1. hexagonal TaSi2 (space group P6_222), Co diffusing by the vacancy mechanism, on the Si sublattice, in a pair with one Si vacancy: optB86b-vdW on r²SCAN geometries (remark: not checked against measurements; activation energies built on it missed their lab check) migration barrier (along [001]) 0.90 eV, upper bound on the migration barrier (in all three dimensions) 1.01 eV, top of the highest hop in which the guest moves (above the lowest guest-vacancy pair) 0.90 eV